Calculations on rhombohedral BeFeSiO₄ [R-3] with r2SCAN+U yield a max. atomic moment of 3.33 μB, a magnetisation μ0M of 0.00 T and an energetic preference for ferromagnetism over the lowest-lying alternative ordering of -13 meV per magnetic atom.
Calculations on rhombohedral Cr₂Te₂Se [R-3m] with r2SCAN+rVV10 yield a max. atomic moment of 3.16 μB, a magnetisation μ0M of 0.00 T and an energetic preference for ferromagnetism over the lowest-lying alternative ordering of -21 meV per magnetic atom.
With r²SCAN, we obtain for Li2Ni5TiO8 [Immm] (remark: the magnetic order is undecided) a max. atomic moment of 1.62 μB, a magnetisation μ0M of 0.16 T and an energetic preference for ferromagnetism over the lowest-lying alternative ordering of -141 meV per magnetic atom.
With r²SCAN, we obtain for cubic NaCa₃Y₄Ir₁₆ [P-43m] (remark: the magnetic order is undecided) a max. atomic moment of 0.11 μB, a magnetisation μ0M of 0.04 T, an absolute DOS spin polarization at EF of 24 % and an energetic preference for ferromagnetism over the lowest-lying alternative ordering of 1 meV per magnetic atom.
Calculations on monoclinic La₂Nb₁₂W₃O₃₇ [C2/m] with r²SCAN (remark: the magnetic order is undecided) yield a max. atomic moment of 0.35 μB, a magnetisation μ0M of 0.04 T and an absolute DOS spin polarization at EF of 7 %.
With r2SCAN+U, we obtain for V2O2ClF [I4/m] (remark: the magnetic order is undecided) a max. atomic moment of 1.53 μB, a magnetisation μ0M of 0.55 T and an energetic preference for ferromagnetism over the lowest-lying alternative ordering of 0.7 meV per magnetic atom.
Calculations on tetragonal Nb₂VGa₂ [P4/mbm] with r2SCAN+rVV10 (remark: the magnetic order is undecided) yield a max. atomic moment of 0.73 μB, a magnetisation μ0M of 0.04 T, an absolute DOS spin polarization at EF of 12 % and an energetic preference for ferromagnetism over the lowest-lying alternative ordering of 0.0 meV per magnetic atom.
With r²SCAN, we obtain for CrFeAl4 [P1] a max. atomic moment of 2.59 μB, a magnetisation μ0M of 0.00 T, an absolute DOS spin polarization at EF of 0.00 % and an energetic preference for ferromagnetism over the lowest-lying alternative ordering of -152 meV per magnetic atom.
Calculations on monoclinic Ni₄In₇SnO₁₆ [P2/m] with r2SCANh (remark: the magnetic order is undecided) yield a max. atomic moment of 1.70 μB, a magnetisation μ0M of 0.00 T and an energetic preference for ferromagnetism over the lowest-lying alternative ordering of -9 meV per magnetic atom.
With r²SCAN, we obtain for NdZrCrB6 [Pbam] (remark: 4f moments left out) a max. atomic moment of 1.66 μB, a magnetisation μ0M of 0.00 T, an absolute DOS spin polarization at EF of 0.00 % and an energetic preference for ferromagnetism over the lowest-lying alternative ordering of -73 meV per magnetic atom.
With r2SCAN+U+rVV10, we obtain for monoclinic V₂BrClF₄ [P2₁/m] a max. atomic moment of 1.53 μB, a magnetisation μ0M of 0.00 T and an energetic preference for ferromagnetism over the lowest-lying alternative ordering of -11 meV per magnetic atom.
With r2SCAN+U, we obtain for Cr2O3 [Immm] a max. atomic moment of 2.43 μB, a magnetisation μ0M of 0.00 T and an energetic preference for ferromagnetism over the lowest-lying alternative ordering of -62 meV per magnetic atom. In the lab, Cr2O3 (corundum, R-3c) shows an ordered moment of 2.76 μB (for Cr, extrapolated to 0 K).
With r2SCAN+U, we obtain for triclinic AgNi₂TeO₆ [P1] a max. atomic moment of 1.69 μB, a magnetisation μ0M of 0.10 T and an energetic preference for ferromagnetism over the lowest-lying alternative ordering of -26 meV per magnetic atom.
With r²SCAN, we obtain for tetragonal VS₂ (vanadium disulfide) [I4/m] a max. atomic moment of 1.07 μB, a magnetisation μ0M of 0.19 T and an absolute DOS spin polarization at EF of 98 %.
Calculations on rhombohedral SmCuO₃ [R-3c] with r2SCAN+U (remark: 4f moments left out) yield a max. atomic moment of 0.82 μB, a magnetisation μ0M of 0.00 T and an energetic preference for ferromagnetism over the lowest-lying alternative ordering of -216 meV per magnetic atom.
With r2SCAN+U, we obtain for Cr2MoO6 [P42/mnm] a max. atomic moment of 2.36 μB, a magnetisation μ0M of 0.00 T and an energetic preference for ferromagnetism over the lowest-lying alternative ordering of -9 meV per magnetic atom.
Calculations on orthorhombic Ca₂FeOsO₆ [Pca2₁] with r2SCAN+U yield a max. atomic moment of 3.87 μB, a magnetisation μ0M of 0.00 T and an energetic preference for ferromagnetism over the lowest-lying alternative ordering of -202 meV per magnetic atom.
With r²SCAN, we obtain for CaMnSiS4 [I-4] a max. atomic moment of 4.18 μB, a magnetisation μ0M of 0.00 T and an energetic preference for ferromagnetism over the lowest-lying alternative ordering of -25.9 meV per magnetic atom.
With r2SCAN+U, we obtain for monoclinic Fe₂VO₅ [C2/c] a max. atomic moment of 3.86 μB, a magnetisation μ0M of 0.00 T and an energetic preference for ferromagnetism over the lowest-lying alternative ordering of -101 meV per magnetic atom.
Calculations on hexagonal ScMn₆Si₆ [P6/mmm] with r²SCAN yield a max. atomic moment of 2.21 μB, a magnetisation μ0M of 0.00 T, an absolute DOS spin polarization at EF of 0.00 % and an energetic preference for ferromagnetism over the lowest-lying alternative ordering of -12 meV per magnetic atom.
Calculations on cubic LiV₂O₄ [Fd-3m] with SCAN yield a max. atomic moment of 1.16 μB, a magnetisation μ0M of 0.51 T, an absolute DOS spin polarization at EF of 99 % and an energetic preference for ferromagnetism over the lowest-lying alternative ordering of 6 meV per magnetic atom.
With r2SCAN+U, we obtain for tetragonal CuB₂O₄ (copper metaborate) [I-42d] (remark: the magnetic order is undecided) a max. atomic moment of 0.73 μB, a magnetisation μ0M of 0.13 T and an energetic preference for ferromagnetism over the lowest-lying alternative ordering of -3 meV per magnetic atom.
Calculations on Gd3LuGe4O14 [R-3m] with r²SCAN (remark: the magnetic order is undecided) yield a max. atomic moment of 6.81 μB, a magnetisation μ0M of 0.33 T and an energetic preference for ferromagnetism over the lowest-lying alternative ordering of -3 meV per magnetic atom.
Calculations on Co3Ge2 [Pnma] with r²SCAN yield a max. atomic moment of 1.34 μB, a magnetisation μ0M of 0.00 T, an absolute DOS spin polarization at EF of 0.00 % and an energetic preference for ferromagnetism over the lowest-lying alternative ordering of -46 meV per magnetic atom.